DFT results

Task: estimate the RPBE ΔSCF on r²SCAN+rVV10 geometries result for a C atom (bonded to O and 2 C, and to Ni of the surface; one of 2 alike) of intact adsorbed hexafluoroacetylacetone (enol) on clean (110)-oriented NiAl surface (coverage 1.08 per nm²) (remark: not checked against measurements).
Answer: core-level C 1s binding-energy shift (relative to C bonded to O and 2 C in gaseous Hhfac, 1.31, 1.36 and 1.52 Å from its heavy neighbours, after adding the adsorbate-free surface's work function) -3.54 eV

Task: estimate the r²SCAN+rVV10 result for an isolated slab with 12 metal-atom layers built from bulk ferroelectric Pca21 Hf0.5Zr0.5O2 in the (011) orientation (polar axis c, Hf and Zr in alternate planes, 1×2 cell, with 1 × (O²⁻ added on the positive face and O²⁻ taken off on the negative face) per 75 Å² cell) (remark: not checked against measurements).
Answer: (d_7,8 − d_bulk)/d_bulk for cation planes numbered from the +P face -0.4 %, (d_8,9 − d_bulk)/d_bulk for cation planes numbered from the +P face 0.9 %, (d_9,10 − d_bulk)/d_bulk for cation planes numbered from the +P face -1.3 %, (d_10,11 − d_bulk)/d_bulk for cation planes numbered from the +P face 5.0 % and (d_11,12 − d_bulk)/d_bulk for cation planes numbered from the +P face -9.8 %